First-principles data

Calculations on a surface O atom (bonded to H and Si, and to Hf of the adsorbate; level with the adsorbate-free surface's top heavy atom) beside the adsorbed product of the step Hf-O-H* + Sn(NMe2)4 → Hf-O-Sn(NMe2)3* + HNMe2 (earlier: HfCl4 binds at O-H and loses Cl as HCl, then H2O replaces the grafted group's Cl with OH, releasing HCl (three times)) on α-cristobalite SiO<sub>2</sub>(101) surface with 4.9 single silanol groups per nm² (at a coverage of 0.61/nm²) with PBEsol ΔSCF on r2SCAN+rVV10 geometries (remark: its lab check passed, but had no case like this; the product may have lower forms) yield a core-level O 1s binding energy (from the vacuum level of the adsorbate-free surface, calibrated to one measured line) of 539.32 eV and a core-level O 1s binding-energy shift (relative to the substrate's own line) of 1.37 eV.
Calculations on an O atom (bonded to 1 Al at 1.77 Å and 2 Hf at 2.12 to 2.16 Å; bonded to the added Al; 2.1 Å into the amorphous HfO2 from the electrode's outer plane) at Al on Ti's site (0.9 Å outside the electrode's outer plane) in a stack of amorphous HfO2 between TiN(001) electrodes with 5.2 more O per nm² with PBEsol ΔSCF on r2SCAN geometries (remark: atoms' shifts narrowly missed their lab check; one small model of the interface; the stack has a lower, rebuilt form; includes a wider rearrangement of the stack; atoms move off their sites; the oxide's binding energies are probably too high) yield a core-level O 1s binding energy (from the Fermi level, calibrated to one measured line) of 530.14 eV.
Calculations on an O atom (in C5HF6O2, which has no bond to the surface; bonded to C; accepting an H bond from O; one of 2 alike) of reacted hexafluoroacetylacetone (enol) (split into C5HF6O2 (with no bond to the surface) and H (on O)) on hydroxylated α-Al<sub>2</sub>O<sub>3</sub> (0001) facet with bridge-bonded OH at a surface concentration of 15.3/nm² (at a coverage of 0.73/nm²) with PBEsol ΔSCF on r2SCAN+rVV10 geometries (remark: its lab check passed, but had no case like this; other products may be lower) yield a core-level O 1s binding energy (from the vacuum level of the adsorbate-free surface, calibrated to one measured line) of 535.88 eV and a core-level O 1s binding-energy shift (relative to the substrate's own line) of 1.54 eV.
With PBEsol ΔSCF on r2SCAN+rVV10 geometries, we obtain for an O atom (bonded to H and C, and to Zr of the surface; donating an H bond to O) of intact adsorbed iPrOH on hydroxylated m-ZrO<sub>2</sub>(-111) at a bridging OH coverage of 4.5 nm⁻² (at a coverage of 0.75/nm²) (remark: its lab check passed, but had no case like this; a bond of the surface opens) a core-level O 1s binding energy (from the vacuum level of the adsorbate-free surface, calibrated to one measured line) of 537.10 eV and a core-level O 1s binding-energy shift (relative to the substrate's own line) of 2.27 eV.
Calculations on a surface O atom (bonded to 3 Ti; 0.9 Å below the surface's top heavy atom; one of 9 alike) of bare anatase TiO2(001) with r2SCAN ΔSCF on r2SCAN+rVV10 geometries (remark: the real surface's full reconstruction is left out) yield a core-level O 1s binding energy (from the vacuum level, calibrated to one measured line) of 535.08 eV, a core-level O 1s binding-energy shift (relative to the substrate's own line) of -0.04 eV, an initial-state part of the O 1s shift (relative to the substrate's own line) of -0.21 eV and a final-state (screening) part of the O 1s shift (relative to the substrate's own line) of 0.17 eV.
Calculations on a surface O atom (bonded to 3 Hf, and to Hf of the adsorbate; 1.1 Å below the adsorbate-free surface's top heavy atom) beside the adsorbed product of the step O-HfBr3* + H2O → O-HfBr2(OH)* + HBr (earlier: HfBr4 binds at O-H and loses Br as HBr) on hydroxylated m-HfO<sub>2</sub>(-111) with terminal and bridging OH coverages of 2.3 and 2.3 nm⁻² (at a coverage of 0.76/nm²) with r2SCAN ΔSCF on r2SCAN+rVV10 geometries (remark: its lab check passed, but had no case like this; the product may have lower forms) yield a core-level O 1s binding energy (from the vacuum level of the adsorbate-free surface, calibrated to one measured line) of 535.50 eV, a core-level O 1s binding-energy shift (relative to the substrate's own line) of 0.29 eV, an initial-state part of the O 1s shift (relative to the substrate's own line) of 0.26 eV and a final-state (screening) part of the O 1s shift (relative to the substrate's own line) of 0.03 eV.
Calculations on an O atom (bonded to H and C, and to W of the surface) of intact adsorbed acetic acid on bare W(110) (coverage 0.88 per nm²) with RPBE ΔSCF on r2SCAN+rVV10 geometries (remark: its lab check passed, but had no case like this; at best metastable, as a reacted form is lower) yield a core-level O 1s binding energy (from the Fermi level, calibrated to one measured line) of 533.34 eV.
With PBEsol ΔSCF on r2SCAN+rVV10 geometries, we obtain for an O atom (in CO; bonded to C) of the adsorbed product of the step Ru(dmbd)(CO)3 → Ru(dmbd)(CO)2* + CO* (dmbd = 2,3-dimethylbutadiene) on Ru(0001), with a quarter layer of O in hcp hollows (2×2) (coverage 0.99 per nm²) (remark: its lab check passed, but had no case like this; the product may have lower forms) a core-level O 1s binding energy (from the Fermi level, calibrated to one measured line) of 531.98 eV.
Calculations on an O atom (bonded to C and Si, and to Mo of the surface) of intact adsorbed SiMe3(OMe) on 0.5 ML O(3-fold hollow)/Mo(110)-(2×1) (at a coverage of 0.89/nm²) with r2SCAN ΔSCF on r2SCAN+rVV10 geometries (remark: its lab check passed, but had no case like this; at best metastable, as a reacted form is lower) yield a core-level O 1s binding energy (from the Fermi level, calibrated to one measured line) of 532.60 eV.
With HSE06 ΔSCF on r2SCAN+rVV10 geometries, we obtain for a surface O atom (bonded to Zn, and to Si of the adsorbate; accepting an H bond from O; 0.7 Å above the adsorbate-free surface's top heavy atom) beside reacted SiCl4 (split into Cl3Si (on O) and Cl (on Zn)) on (0001)-oriented wurtzite-phase ZnO, surface-hydroxylated to 5.6 bridging OH groups/nm² (at a coverage of 0.92/nm²) (remark: its lab check passed, but had no case like this; the slab has an unscreened polarization field; the slab's own field lowers the top's lines by roughly 0.2 eV against the substrate's; other products may be lower) a core-level O 1s binding energy (from the vacuum level of the adsorbate-free surface, calibrated to one measured line) of 534.24 eV and a core-level O 1s binding-energy shift (relative to the substrate's own line) of 1.12 eV.
Calculations on an O atom (bonded to 3 W at 2.21 to 2.40 Å and 2 Hf at 2.29 to 2.36 Å; 1.5 Å into the monoclinic HfO2(010) from the electrode's outer plane) in a stack of metal-insulator-metal stack (monoclinic HfO<sub>2</sub>(010), W(110) electrodes, O excess of 5.6 atoms/nm²) with r2SCAN ΔSCF (remark: atoms' shifts narrowly missed their lab check; one small model of the interface; the oxide's binding energies are probably too high) yield a core-level O 1s binding energy (from the Fermi level, calibrated to one measured line) of 531.22 eV.
With r2SCAN ΔSCF, we obtain for an O atom (bonded to 3 Ti at 1.99 to 2.13 Å and 1 Zr at 2.03 Å; 1.1 Å outside the electrode's outer plane that the polarization points towards) in a stack of orthorhombic-phase Hf<sub>0.5</sub>Zr<sub>0.5</sub>O<sub>2</sub> with TiN(111) top and bottom electrodes (remark: atoms' shifts narrowly missed their lab check; one small model of the interface; the stack's own moments are left out; the oxide's binding energies are probably too high) a core-level O 1s binding energy (from the Fermi level, calibrated to one measured line) of 531.08 eV.
With HSE06 ΔSCF on r2SCAN+rVV10 geometries, we obtain for a surface O atom (bonded to 5 Mg, and to Si of the adsorbate; 0.1 Å above the adsorbate-free surface's top heavy atom) beside reacted trisilylamine (rearranged) on clean MgO(100) slab (at a coverage of 0.71/nm²) (remark: its lab check passed, but had no case like this; other products may be lower) a core-level O 1s binding energy (from the vacuum level of the adsorbate-free surface, calibrated to one measured line) of 534.05 eV and a core-level O 1s binding-energy shift (relative to the substrate's own line) of 0.35 eV.
Calculations on a surface O atom (bonded to Ga and In, and to Mg of the adsorbate; 0.1 Å below the adsorbate-free surface's top heavy atom) beside intact adsorbed MgCp2 on bare, unpassivated amorphous InGaZnO<sub>4</sub> (at a coverage of 0.86/nm²) with r2SCAN ΔSCF on r2SCAN+rVV10 geometries (remark: its lab check passed, but had no case like this; one small patch, and a learned potential made the glass; partly dissociated, with a bond stretched by over 18%; at best metastable, as a reacted form is lower) yield a core-level O 1s binding energy (from the vacuum level of the adsorbate-free surface, calibrated to one measured line) of 536.23 eV, a core-level O 1s binding-energy shift (relative to the substrate's own line) of 0.19 eV, an initial-state part of the O 1s shift (relative to the substrate's own line) of -0.10 eV and a final-state (screening) part of the O 1s shift (relative to the substrate's own line) of 0.29 eV.
With HSE06 ΔSCF on r2SCAN+rVV10 geometries, we obtain for an O atom (bonded to C, and to Si of the surface) of intact adsorbed hexafluoroacetylacetone (enol) on adsorbate-free Si(100) with buckled Si-Si dimers in a p(2×2) arrangement (at a coverage of 0.85/nm²) (remark: its lab check passed, but had no case like this) a core-level O 1s binding energy (from the vacuum level of the adsorbate-free surface, calibrated to one measured line) of 537.41 eV.
With PBEsol ΔSCF on r2SCAN+rVV10 geometries, we obtain for an O atom (bonded to H and C; donating an H bond to O) of intact adsorbed acetic acid on p(2×2)-O/Ir(111) (0.25 ML, fcc hollow) (at a coverage of 0.98/nm²) (remark: at best metastable, as a reacted form is lower) a core-level O 1s binding energy (from the Fermi level, calibrated to one measured line) of 533.14 eV.